First-principles data

orthorhombic YRhGa3Ge (Cmcm, no. 63); r2SCAN; magnetic moment: 0.0 μB per atom
tetragonal Cd4TeSe2S (I-42m, no. 121); r2SCAN+rVV10; highest vibration at Γ, without the longitudinal shift: 270 cm⁻¹; share of the strongest infrared line in the strength of all: 27 %; strength of the strongest infrared line: 417 km/mol per formula unit; strength per volume of all the infrared lines: 6.79 km/mol per Å³
tetragonal Mo7Tc (P4/mmm, no. 123); r2SCAN; spread of the superconducting gap over the Fermi surface in r2SCAN: 39 %; coherence length without defects in r2SCAN: 35 nm; London penetration depth without defects in r2SCAN: 40 nm; product of λ and the phonons' mean square energy in r2SCAN: 425 meV²; logarithmic mean energy of the phonons that couple in r2SCAN: 21.3 meV
orthorhombic TiGaGe (Cmcm, no. 63); r2SCAN+rVV10; magnetic moment: 0.0 μB per atom
orthorhombic HfTa3Si2 (Fmm2, no. 42); linear response in r2SCAN; electron-phonon coupling λ: 0.435
rhombohedral RhBO3 (R-3c, no. 167); G0W0 from r2SCAN; calculated least direct gap by G0W0, before the exciton: 2.88 eV
rhombohedral Ga3O3(AsO4) (R3m, no. 160); r2SCAN; lattice thermal conductivity along a at 300 K by the Boltzmann equation in r2SCAN: 4.91 W/(m K); lattice thermal conductivity along b at 300 K by the Boltzmann equation in r2SCAN: 4.91 W/(m K); lattice thermal conductivity along c at 300 K by the Boltzmann equation in r2SCAN: 5.16 W/(m K); free path beyond which half of the heat is carried at 300 K by the Boltzmann equation in r2SCAN: 29.1 nm; mean lattice thermal conductivity with one isotope of each element at 300 K by the Boltzmann equation in r2SCAN: 5.01 W/(m K); share of the heat-carrying phonons' scattering that is by four-phonon collisions at 300 K by the Boltzmann equation in r2SCAN: 20.5 %
rhombohedral Al3CrO6 (R3, no. 146); Boltzmann equation in r2SCAN+U; share of the lattice thermal conductivity that is tunnelling between modes at 300 K by the Boltzmann equation in r2SCAN+U: 1.22 %; mean width of the phonons, as a share of their frequency, at 300 K by the Boltzmann equation in r2SCAN+U: 0.71 %
rhombohedral KNdO2 (R-3m, no. 166); r2SCAN; density: 5.04 g/cm³; energy above competing phases: -122 meV/atom; vs observed: density 5.16 g/cm³ (α-NaFeO2 type, X-ray density)
double perovskite Sr2ZnUO6; r2SCAN; shear modulus: 46 GPa; Young's modulus: 122 GPa
Na2HgGeTe4 (I-42m); r2SCAN; magnetic moment: 0.0 μB per atom
Ba2Bi3 (Immm); r2SCAN+rVV10; bulk modulus: 37 GPa
orthorhombic scandium monogermanide (Cmcm, no. 63); r2SCAN; product of λ and the phonons' mean square energy in r2SCAN, with any correction for spin-orbit coupling: 141 meV²; logarithmic mean energy of the phonons that couple in r2SCAN, with any correction for spin-orbit coupling: 19.9 meV
tetragonal CaCu2Ga2 (I4/mmm, no. 139); r2SCAN; formation energy: -0.3 eV per atom
Cu2HgSnTeS3 (Cm); r2SCAN; volume: 23 Å³ per atom
Mg2Ge3O8 (C2/m); Boltzmann equation in r2SCAN; share of the lattice thermal conductivity that is tunnelling between modes at 300 K by the Boltzmann equation in r2SCAN: 2.52 %; ratio of the best direction's lattice thermal conductivity to the worst's at 300 K by the Boltzmann equation in r2SCAN: 1.72; lattice thermal conductivity in r2SCAN at 300 K in the worst direction: 14.27 W/(m K); mean width of the phonons, as a share of their frequency, at 300 K by the Boltzmann equation in r2SCAN: 1.39 %; mean lattice thermal conductivity at 300 K by the Boltzmann equation in r2SCAN: 19.14 W/(m K)